First-principles data

When Hf3Ta3W2C8 (P2/m) is calculated with LDA (remark: doubtful: it includes the strain energy of another functional's geometry), the ΔE_mix vs. R-3m Ta3WC4 and R-3m Hf3WC4 is -12.34 meV per atom.